Within DFT-HSE06, V_C near the interface of SiO₂ on the polar faces of 4H-SiC, model 3 (depth 5.8 Å in 4H-SiC from interface 2, C-face (000-1) 4H-SiC/SiO₂, 4-fold Si-coordinated site) (remark: one site in one model; this method missed its lab check) is found to have an isotropic Si-29 hyperfine coupling of the atom with the most spin (charge state +1) of -145.5 MHz. Within DFT-HSE06, a Mo_Sn center in rutile tin(IV) oxide in P4₂/mnm (charge +1, spin 1/2, about D2h symmetry, nucleus: O with 3 Sn at 2.06 to 2.07 Å, 4.97 Å from the atom with the most spin, mean of 4 alike) is found to have a principal ¹⁷O hyperfine value (smallest in size) of -0.21 MHz, a principal ¹⁷O hyperfine value (middle in size) of -0.26 MHz, a principal ¹⁷O hyperfine value (largest in size) of -0.96 MHz and a core-polarization part of the isotropic ¹⁷O hyperfine coupling of 0.10 MHz. Within r2SCAN on HSE06 geometries, W_Hf–Mg_Hf in ordered Hf₀.₅Zr₀.₅O₂ in Pc (polar orthorhombic phase, Hf and Zr in alternate (001) planes, charge +1, spin 1/2, about C1 symmetry, nucleus: O with 1 Mg at 2.10 Å, 1 Hf at 2.28 Å and 1 Zr at 2.28 Å, with the most spin) (remark: in a test radical the isotropic part was over 25% off the all-electron value) is found to have an isotropic ¹⁷O hyperfine coupling a of -97.7 MHz and an axial ¹⁷O hyperfine coupling b (A∥ = a + 2b) of -121 MHz. the gas-phase dissociative ionization e⁻ + AsMe2(tBu) → AsMe(tBu)⁺ + CH3 + 2 e⁻ was studied in CCSD(T)//ωB97X-D3(BJ) (remark: not checked against measurements), where its thermochemical threshold energy at 0 K equals 10.16 eV. Within HSE06 at r2SCAN's lattice, Fᵢ–O_N in gallium mononitride (charge 0, Cs symmetry, local vibrational mode: the 3rd highest of 5, mainly a stretch of Ga-F, in a phonon gap) (remark: its lab check passed, but had no case like this) is found to have a harmonic wavenumber (72-site cell, one k-point) of 451 cm-1. Within DFT-HSE06, an Agᵢ center in 4H-carborundum (4H polytype, charge 0, spin 1/2, about Cs symmetry, nucleus: Si with 4 C at 1.85 to 1.91 Å and 1 Si at 2.44 Å, 2.44 Å from the atom with the most spin) (remark: this charge is never the stable one; the isotropic part lacks core polarization) is found to have a principal ²⁹Si hyperfine value (smallest in size) of -23.7 MHz, a principal ²⁹Si hyperfine value (middle in size) of -23.8 MHz and a principal ²⁹Si hyperfine value (largest in size) of -25.7 MHz. Sr_i in a-SiBCN:H (8% H) (mean over the most stable site of each cell) was studied in r2SCAN+rVV10 on r2SCAN geometries (remark: not checked against measurements; the glass is a bond-switching model; the guest binds to a flaw of the glass in some cells; a charge between them is left out, as it didn't stay on the guest), where its transition level above valence band (+2/0) equals 0.65 eV. Diffusion of interstitial I in titanium(IV) carbide in Fm-3m (resting state: I_C + kicked-out C) was studied in PBEsol + harmonic transition-state theory on rescaled r2SCAN geometries and vibrations (remark: not checked against measurements; the small cell strains the interstitial, raising its energy; the small cell strains the saddle, raising its energy; a lower path may have been missed; most of the impurity would be trapped at vacancies, so a measured diffusivity would be lower), where its log10 of the diffusivity in m²/s (100 °C) equals -75.5, its log10 of the diffusivity in m²/s (400 °C) equals -44.8, its log10 of the diffusivity in m²/s (800 °C) equals -30.5, its activation energy of diffusion (Arrhenius slope at 400 °C) equals 5.11 eV and its log10 of the diffusion prefactor D0 in m²/s (400 °C) equals -6.6. trinickel aluminide in Pm-3m (L12-ordered, fully relaxed [100] tensile test) was studied in DFT-r2SCAN, where its true tensile stress (at 1% tensile strain) equals 1.50 GPa, its true tensile stress (at 2.5% tensile strain) equals 4.03 GPa, its true tensile stress (at 5% tensile strain) equals 8.68 GPa, its true tensile stress (at 7.5% tensile strain) equals 13.4 GPa and its true tensile stress (at 10% tensile strain) equals 18.2 GPa. Within r2SCAN molecular dynamics, a recoil event initiated on the phosphorus sublattice of gallium monophosphide in F-43m (one 14.3 eV recoil event along [0.75 0.4 1] in a 144-atom cell at 0 K, 4-fold coordinated by Ga, launched 54° from the vector to a bonded neighbour, initial line of flight passing 1.3 Å from the P atom 3.6 Å ahead) is found to have a kinetic energy of the struck atom (at 3.59 fs) of 13.70 eV, a kinetic energy of the struck atom (at 6.04 fs) of 12.83 eV, a kinetic energy of the struck atom (at 8.59 fs) of 11.83 eV, a kinetic energy of the struck atom (at 12.6 fs) of 10.51 eV, a kinetic energy of the struck atom (at 18.29 fs) of 9.35 eV and a kinetic energy of the struck atom (at 26.01 fs) of 7.06 eV. The reaction Cl* + H* → HCl(g) (recombinative desorption) at two top atoms that face each other across a trough (Ga-Cl and Sb-H) on otherwise clean (110)-oriented GaSb surface (1.58 nm² supercell) was studied in rev-vdW-DF2//r2SCAN+rVV10 (remark: r2SCAN+rVV10 missed its lab check on barriers), where its activation barrier equals 0.43 eV, its reverse barrier (from the adsorbed products) equals 0.05 eV and its overall barrier (largest rise from any state to a later one, desorption included) equals 0.78 eV. Within a mean-field microkinetic model on rev-vdW-DF2 (worse than guessing on published processes), thermal ALD of ruthenium on (10-15)-oriented ruthenium by sequential exposure to Ru(dmpd)2 and O₃ (doses: 10 Pa for 2 s then 100 Pa for 10 s, with 5 s purges, dmpd: 2,4-dimethylpentadienyl) (remark: this model missed its lab check; every site acts as a step edge in the model; the precursor already loosens a ligand as it lands; the model has no sink for the precursor's carbon, so any that stays limits growth; saturation is unsure, as dense layers rebuild the surface; self-limited growth) is found to have a net Ru growth per cycle (200 °C) of 4.0 atoms/nm², a net Ru growth per cycle (300 °C) of 3.1 atoms/nm² and a net Ru growth per cycle (400 °C) of 2.1 atoms/nm². Within DLPNO-CCSD(T)/CBS//B3LYP-D4 plus ωB97M-V/SMD solvation with no outer waters, the formation of [Rh(NO₃)(H₂O)₅]²⁺ from [Rh(H₂O)₆]³⁺ and NO₃⁻ in aqueous solution with release of H₂O (ligand, in any protonation state: nitrate) (remark: the same calculation in ωB97M-V/SMD missed its lab check; the method's mean absolute error on like measurements is 9.5 log units) is found to have a log10 of the binding constant at 25 °C of 9.0. Within r2SCAN+rVV10//rev-vdW-DF2, the reaction O2* → 2 O* on Ir(111) precovered with 3.1 acac per nm² (1.61 nm² cell, acac: acetylacetonate) (remark: the same calculation in rev-vdW-DF2 missed its lab check on clean surfaces' barriers; the layer rearranges into a lower form than its reference; an adsorbed state may be short-lived; the layer has a lower arrangement that the search missed; counts from the reactant's rearranged layer; the search may have missed a lower arrangement of the layer) is found to have an activation barrier from the adsorbed reactant of 0.12 eV. Naᵢ–Al_Si in quartz (silicon(IV) oxide) in P3₂21 (charge -1, spin 1/2, about C1 symmetry, nucleus: O with 1 Si at 1.65 Å, 1 Al at 1.72 Å and 1 Na at 2.19 Å, 1.65 Å from the atom with the most spin) was studied in DFT-HSE06 (remark: this charge is never the stable one), where its isotropic ¹⁷O hyperfine coupling a equals -26.6 MHz, its axial ¹⁷O hyperfine coupling b (A∥ = a + 2b) equals -3.39 MHz, its quadrupole coupling eQVzz/h of ¹⁷O equals -4.51 MHz, its field-gradient asymmetry η equals 0.38, its net spin on the atom (in its Voronoi cell) equals 0.025 electrons and its net s spin on the atom (in its PAW sphere) equals 0.003 electrons. the gas-phase abstraction Ru(MeCp)2 + OH → Ru(cyclo[C(CH2)CHCHCHCH])(MeCp) + H2O was studied in transition-state theory with Eckart tunneling on ωB97M-V//ωB97X-D3(BJ) (remark: not checked against measurements; overstated, as the saddle lies below the reactants), where its log10 of the reaction probability per collision (100 °C, high-pressure limit) equals -2.9, its log10 of the reaction probability per collision (200 °C, high-pressure limit) equals -3.1, its log10 of the reaction probability per collision (300 °C, high-pressure limit) equals -3.3 and its log10 of the reaction probability per collision (400 °C, high-pressure limit) equals -3.3. Within DD-r2SCAN, a Sb_La center in hexagonal lanthanum sesquioxide in P-3m1 (N↑ − N↓ equivalent to 1 μB at q = +1 and 0 μB at q = 0) (remark: one charge is never the lowest (negative U); the host also self-traps holes; such values missed their lab check) is found to have a vertical emission energy if radiative (hole capture at charge 0) of 1.18 eV and a vertical photoionization energy (hole release from charge +1) of 3.64 eV. the protonolysis reaction WH₂Cl₃(g) + H₂(g) → WH₃Cl₂(g) + HCl(g) was studied in ωB97X-D3(BJ) (remark: a structure keeps a stray imaginary mode), where its W-Cl distance (reacting bond in the first reactant) equals 2.26 Å, its W-Cl Mayer bond order (reacting bond in the first reactant) equals 1.14 and its Hirshfeld charge on the W in the first reactant equals 0.44 e. Within DFT-r2SCAN, a single additional Nb atom in triniobium aluminide in Pm-3n (on an Al site, having kicked out the Al atom) (remark: the lattice has imaginary phonons in one or more functionals; may depend on the cell's size) is found to have a relaxation volume (216-site supercell) of 24.3 Å³, a distance from the defect atom to the nearest Al atom of 2.67 Å and a Bader charge of the Nb defect atom of -0.16 e. Within optB88-vdW//rev-vdW-DF2, HCN(a) → CN(a) + H(a) on NiSi(111)-Ni/Si (remark: not checked against measurements) is found to have a reaction energy (each species adsorbed separately) of 0.37 eV. Within r2SCAN on HSE06 geometries, Mg_Ga–In_Ga in beta-gallium sesquioxide in C2/m (charge +1, spin 1, on the Ga site with 6 O at a mean 2.00 Å and the Ga site with 6 O at a mean 2.00 Å, about C1 symmetry, nucleus: O with 2 Ga at 1.92 to 2.12 Å and 1 Mg at 2.15 Å, with the most spin) (remark: in a test radical the isotropic part was over 25% off the all-electron value) is found to have an isotropic ¹⁷O hyperfine coupling a of -46.8 MHz and an axial ¹⁷O hyperfine coupling b (A∥ = a + 2b) of -56.9 MHz. An O atom (bonded to 2 In and 2 Ga; 2.94 Å from the defect) at interstitial H (charge -1; as a hydroxyl; nearest metals Ga at 2.4 Å, In at 2.7 Å, Ga at 2.8 Å, Ga at 3.0 Å and Ga at 3.0 Å) in amorphous 3:2:1 indium-gallium-zinc oxide was studied in LAK on r2SCAN geometries (remark: such values missed their lab check; a learned potential made the glass; metals trap two of the electrons, and in HSE06 such forms are almost never as stable as charge +1), where its quadrupole coupling C_Q of ¹⁷O equals -3.29 MHz. Al on Ti's site next to Y on Ti's site in anatase TiO2 in I41/amd (charge -1, spin 1/2, about Cs symmetry, nucleus: Al with 6 O at 1.85 to 2.03 Å, part of the defect, 2.03 Å from the atom with the most spin) was studied in DD-PBE0 on HSE06 geometries (remark: this charge is never the stable one; the isotropic part lacks core polarization), where its isotropic ²⁷Al hyperfine coupling a equals -13.0 MHz and its axial ²⁷Al hyperfine coupling b (A∥ = a + 2b) equals 0.97 MHz. Within DFT-r2SCAN, MgZnO₂ (Pmc21) with Ge replacing 12.5% of the Zn atoms, i.e. 2.6×10²¹ Ge atoms per cm³ (ordered alloy host, neutral dopants in a periodic supercell, lattice fixed at undoped r2SCAN values, Cs site, without spin-orbit coupling) (remark: not checked against measurements; the host is distorted throughout the cell; another form is close in energy, and other methods may prefer it) is found to have a calculated mean energy of the second-lowest impurity band in the gap (above the valence band edge) of 1.43 eV, a calculated bottom of the second-lowest impurity band in the gap (above the valence band edge) of 1.07 eV, a calculated top of the second-lowest impurity band in the gap (above the valence band edge) of 1.58 eV, a filling of the second-lowest impurity band in the gap of 100 %, a share on Ge of the second-lowest impurity band in the gap of 26 % and a share on Ge's neighbors of the second-lowest impurity band in the gap of 49 %.